Computed values

Task: estimate the HSE result for LuLi6Se8 (space group Fm-3m, cubic).
Answer: formation enthalpy -0.6 eV/atom

Task: estimate the GGA-PBEsol result for Mn3Co5Ni2 (space group P3m1, trigonal) (remark: doubtful).
Answer: DOS within ~0.2 eV of E_F 1.330 states/eV per atom and maximum site-projected spin moment 1.599 μB

Q: What does r²SCAN give for Cu2CdSnTe4 (space group Ama2, orthorhombic)?
A: The volume is 30 Å3/atom.

Task: estimate the DD-r2SCANH result for YbBiO4 (space group I41/amd, tetragonal) (remark: 4f levels left out).
Answer: computed bandgap energy 2.8 eV